According to PBEsol on HSE06 geometries, Al on Zr's site next to Cl on O's site in monoclinic ZrO2 (P21/c) (charge -1, spin 1/2, on the O site with 3 Zr at a mean 2.09 Å, about C1 symmetry, nucleus: Zr with 7 O at 2.07 to 2.27 Å, 3.19 Å from the atom with the most spin) has a Voronoi spin population of the atom of 0.154 electrons. According to RPBE//rev-vdW-DF2, Al(C2H5)2F adsorbed on Al/Ru-terminated RuAl(110) (remark: the same calculation in rev-vdW-DF2 missed its lab check) has a surface binding energy of the adsorbate, E_b (negative if bound) of -0.64 eV and an E_f (vs. Al(s), CH4(g), HF(g), H2(g)) of 1.29 eV.